compound, system, method, remark, O 1s XPS binding energy shift (initial-state approximation) referenced to the mean of all O sites in the defect-free film [eV], "initial-state contribution to the O 1s binding energy shift, referenced to the same atom with no defect present [eV]"
non-crystalline InGaZnO4 formed by cooling at 270 kelvin per picosecond, "O atom (bonded to 1 In, 1 Ga and 2 Zn; 2.74 Å from the defect) at interstitial H (charge +1; as a hydroxyl; nearest metals In at 2.4 Å, In at 2.6 Å, Zn at 2.8 Å, Zn at 2.8 Å and Ga at 2.8 Å)", r2SCAN, "not checked against measurements; a learned potential made the glass; without the cell's charged background, about 0.2 eV higher per unit of positive charge; with the core hole its sign may differ", 0.35, 0.08